DFT results

gallium zinc oxide (amorphous, 1 Ga per 1 Zn), Ga atom (bonded to 4 O; 3.65 Å from the defect) at interstitial H (charge +1; as a hydroxyl; nearest metals Zn at 2.3 Å, Zn at 2.4 Å, Zn at 2.4 Å, Zn at 2.6 Å and Ga at 3.6 Å) by HSE06 on r2SCAN geometries (remark: such values missed their lab check; a learned potential made the glass) → quadrupole coupling C_Q of ⁷¹Ga 17.8 MHz
amorphous mixed oxide of indium, gallium and zinc in the atomic proportions 1:2:1, Ga atom (bonded to 4 O; 3.44 Å from the defect) at an O vacancy holding one H (charge -1; as H on metal; the missing O was bonded to 1 In and 2 Ga; nearest metals Ga at 1.7 Å, Ga at 2.1 Å, Ga at 2.5 Å, In at 3.2 Å and In at 3.4 Å) by LAK on r2SCAN geometries (remark: such values missed their lab check; a learned potential made the glass; metals trap two of the electrons, and in HSE06 such forms are almost never as stable as charge +1; includes a lasting rearrangement of the glass) → quadrupole coupling C_Q of ⁷¹Ga -16.8 MHz
amorphous In-Ga oxide (In:Ga = 1:2), Ga atom (bonded to 4 O; 2.99 Å from the defect) at interstitial H (charge +1; as a hydroxyl; nearest metals Ga at 2.5 Å, In at 2.9 Å, In at 2.9 Å, Ga at 3.0 Å and Ga at 3.2 Å) by LAK on r2SCAN geometries (remark: such values missed their lab check; a learned potential made the glass; the structure isn't a minimum in HSE06) → quadrupole coupling C_Q of ⁷¹Ga 21.1 MHz
amorphous InGaZnO4 cooled from the melt at 3 K/ps, Ga atom (bonded to 5 O at 1.85 to 2.03 Å) (the lower in coupling of 2 such), defect-free, quenched sample 6 by HSE06 on r2SCAN geometries (remark: such values missed their lab check; a learned potential made the glass) → quadrupole coupling C_Q of ⁷¹Ga -17.9 MHz
amorphous In-Ga oxide (In:Ga = 1:5), Ga atom (bonded to 4 O at 1.81 to 1.89 Å) (the lower in coupling of 2 such), defect-free, quenched sample 3 by r²SCAN (remark: such values missed their lab check; a learned potential made the glass; the sign means little, as η is near 1) → quadrupole coupling C_Q of ⁷¹Ga -18.0 MHz, field-gradient asymmetry η 0.93
gallium zinc oxide (amorphous, 5 Ga per 1 Zn), Ga atom (bonded to 4 O at 1.81 to 1.85 Å), defect-free, quenched sample 5 by r²SCAN (remark: such values missed their lab check; a learned potential made the glass) → quadrupole coupling C_Q of ⁷¹Ga 13.3 MHz, field-gradient asymmetry η 0.47
amorphous mixed oxide of indium, gallium and zinc in the atomic proportions 1:4:1, Ga atom (bonded to 4 O at 1.81 to 1.90 Å) (the higher in coupling of 2 such), defect-free, quenched sample 5 by HSE06 on r2SCAN geometries (remark: such values missed their lab check; a learned potential made the glass) → quadrupole coupling C_Q of ⁷¹Ga 17.7 MHz
amorphous mixed oxide of indium, gallium and zinc in the atomic proportions 2:1:1, Ga atom (bonded to 5 O; 3.87 Å from the defect) at interstitial H (charge -1; as a hydroxyl; nearest metals Zn at 2.4 Å, Zn at 2.4 Å, Ga at 2.8 Å, In at 2.9 Å and Ga at 3.0 Å) by LAK on r2SCAN geometries (remark: such values missed their lab check; a learned potential made the glass; it may ionize in a larger cell; metals trap two of the electrons, and in HSE06 such forms are almost never as stable as charge +1) → quadrupole coupling C_Q of ⁷¹Ga 22.4 MHz
amorphous In-Ga-Zn oxide (In:Ga:Zn = 1:1:2), Ga atom (bonded to 4 O; 3.55 Å from the defect) at an O vacancy (charge 0; the missing O was bonded to 1 Ga and 2 Zn; nearest metals Zn at 1.6 Å, Ga at 1.6 Å, Zn at 2.1 Å, Zn at 3.3 Å and Ga at 3.3 Å) by r²SCAN (remark: such values missed their lab check; a learned potential made the glass; includes a lasting rearrangement of the glass) → quadrupole coupling C_Q of ⁷¹Ga -19.9 MHz, field-gradient asymmetry η 0.31
gallium zinc oxide (amorphous, 1 Ga per 2 Zn), Ga atom (bonded to 4 O; 3.18 Å from the defect) at an O vacancy (charge +2; the missing O was bonded to 3 Zn; nearest metals Zn at 2.1 Å, Zn at 2.7 Å, Zn at 2.7 Å, Ga at 3.2 Å and Zn at 3.3 Å) by r²SCAN (remark: such values missed their lab check; a learned potential made the glass; includes a lasting rearrangement of the glass) → quadrupole coupling C_Q of ⁷¹Ga -13.4 MHz, field-gradient asymmetry η 0.88
glassy Ga2O3, Ga atom (bonded to 5 O at 1.87 to 1.98 Å) (the higher in coupling of 2 such), defect-free, quenched sample 6 by HSE06 on r2SCAN geometries (remark: such values missed their lab check; a learned potential made the glass) → quadrupole coupling C_Q of ⁷¹Ga 19.6 MHz
amorphous In-Ga-Zn oxide (In:Ga:Zn = 4:1:1), Ga atom (bonded to 4 O; 3.37 Å from the defect) at an O vacancy (charge 0; the missing O was bonded to 4 In; nearest metals In at 2.0 Å, In at 2.1 Å, In at 2.5 Å, In at 2.7 Å and Ga at 3.4 Å) by r²SCAN (remark: such values missed their lab check; a learned potential made the glass) → quadrupole coupling C_Q of ⁷¹Ga 12.1 MHz, field-gradient asymmetry η 0.62
amorphous In-Ga oxide (In:Ga = 1:1), Ga atom (bonded to 4 O; 3.42 Å from the defect) at an O vacancy holding two H (charge +2; as one H on metal and a hydroxyl; the missing O was bonded to 2 In and 2 Ga; nearest metals Ga at 2.0 Å, In at 2.3 Å, Ga at 2.3 Å, In at 3.0 Å and In at 3.3 Å) by LAK on r2SCAN geometries (remark: such values missed their lab check; a learned potential made the glass) → quadrupole coupling C_Q of ⁷¹Ga -16.1 MHz
amorphous mixed oxide of indium, gallium and zinc in the atomic proportions 2:3:1, Ga atom (bonded to 4 O; to 5 O without the defect; 2.41 Å from the defect) at an O vacancy (charge 0; the missing O was bonded to 1 In and 2 Ga; nearest metals Ga at 1.5 Å, In at 1.9 Å, Ga at 2.4 Å, Ga at 3.3 Å and Ga at 3.7 Å) by r²SCAN (remark: such values missed their lab check; a learned potential made the glass) → quadrupole coupling C_Q of ⁷¹Ga -18.8 MHz, field-gradient asymmetry η 0.69
indium gallium oxide (amorphous, 3 In per 1 Ga), Ga atom (bonded to 4 O; 3.00 Å from the defect) at interstitial H (charge +1; as a hydroxyl; nearest metals Ga at 2.5 Å, In at 2.5 Å, Ga at 2.7 Å, In at 2.7 Å and Ga at 3.0 Å) by r²SCAN (remark: such values missed their lab check; a learned potential made the glass; includes a lasting rearrangement of the glass) → quadrupole coupling C_Q of ⁷¹Ga 12.2 MHz, field-gradient asymmetry η 0.36
amorphous mixed oxide of indium, gallium and zinc in the atomic proportions 3:2:1, Ga atom (neighbours O at 1.85, 1.87, 1.99 and 2.26 Å; H at 1.57 Å; nearest metal Ga at 3.12 Å; 1.57 Å from the defect) at an O vacancy holding one H (charge -1; as H on metal; the missing O was bonded to 1 In, 2 Ga and 1 Zn; nearest metals Ga at 1.8 Å, Ga at 2.2 Å, In at 2.5 Å, Ga at 3.0 Å and Zn at 3.2 Å) by LAK on r2SCAN geometries (remark: such values missed their lab check; a learned potential made the glass; it may ionize in a larger cell; metals trap two of the electrons, and in HSE06 such forms are almost never as stable as charge +1; includes a lasting rearrangement of the glass) → quadrupole coupling C_Q of ⁷¹Ga 22.1 MHz, field-gradient asymmetry η 0.81
gallium zinc oxide (amorphous, 2 Ga per 1 Zn), Ga atom (bonded to 4 O; 3.36 Å from the defect) at an O vacancy (charge +2; the missing O was bonded to 3 Ga; nearest metals Ga at 2.7 Å, Ga at 2.7 Å, Ga at 3.3 Å, Zn at 3.3 Å and Ga at 3.3 Å) by LAK on r2SCAN geometries (remark: such values missed their lab check; a learned potential made the glass) → quadrupole coupling C_Q of ⁷¹Ga -27.7 MHz
amorphous mixed oxide of indium, gallium and zinc in the atomic proportions 3:1:1, Ga atom (bonded to 5 O; 3.75 Å from the defect) at interstitial H (charge -1; as H on metal; nearest metals Zn at 1.6 Å, Ga at 1.8 Å, In at 3.1 Å, In at 3.3 Å and In at 3.3 Å) by LAK on r2SCAN geometries (remark: such values missed their lab check; a learned potential made the glass; usually not the lowest form at this charge) → quadrupole coupling C_Q of ⁷¹Ga -20.3 MHz
amorphous mixed oxide of indium, gallium and zinc in the atomic proportions 3:1:2, Ga atom (bonded to 4 O; 3.17 Å from the defect) at interstitial H (charge -1; as a hydroxyl; nearest metals Zn at 2.4 Å, Zn at 2.5 Å, Ga at 2.9 Å, Ga at 3.2 Å and In at 3.3 Å) by HSE06 on r2SCAN geometries (remark: such values missed their lab check; a learned potential made the glass; it may ionize in a larger cell; metals trap two of the electrons, and in HSE06 such forms are almost never as stable as charge +1; includes a lasting rearrangement of the glass) → quadrupole coupling C_Q of ⁷¹Ga 20.8 MHz
amorphous mixed oxide of indium, gallium and zinc in the atomic proportions 2:1:3, Ga atom (bonded to 4 O; 2.58 Å from the defect) at interstitial H (charge +1; as a hydroxyl; nearest metals In at 2.6 Å, Ga at 2.6 Å, In at 2.7 Å, In at 3.1 Å and In at 3.2 Å) by HSE06 on r2SCAN geometries (remark: such values missed their lab check; a learned potential made the glass; includes a lasting rearrangement of the glass) → quadrupole coupling C_Q of ⁷¹Ga 8.5 MHz
indium gallium oxide (amorphous, 2 In per 1 Ga), Ga atom (bonded to 5 O at 1.90 to 2.00 Å), defect-free, quenched sample 7 by r²SCAN (remark: such values missed their lab check; a learned potential made the glass) → quadrupole coupling C_Q of ⁷¹Ga 10.4 MHz, field-gradient asymmetry η 0.28
amorphous In-Ga-Zn oxide (In:Ga:Zn = 1:3:6), Ga atom (bonded to 4 O; 2.75 Å from the defect) at interstitial H (charge -1; as H on metal; nearest metals Zn at 1.7 Å, Ga at 1.9 Å, Ga at 2.8 Å, In at 2.8 Å and Zn at 2.9 Å) by LAK on r2SCAN geometries (remark: such values missed their lab check; a learned potential made the glass; usually not the lowest form at this charge) → quadrupole coupling C_Q of ⁷¹Ga 21.0 MHz
amorphous mixed oxide of indium, gallium and zinc in the atomic proportions 1:3:2, Ga atom (bonded to 4 O; 3.66 Å from the defect) at an O vacancy holding two H (charge 0; as two H on metals; the missing O was bonded to 2 Ga and 2 Zn; nearest metals Zn at 1.9 Å, Ga at 2.0 Å, Ga at 2.1 Å, Zn at 2.4 Å and Zn at 3.4 Å) by HSE06 on r2SCAN geometries (remark: such values missed their lab check; a learned potential made the glass) → quadrupole coupling C_Q of ⁷¹Ga -17.7 MHz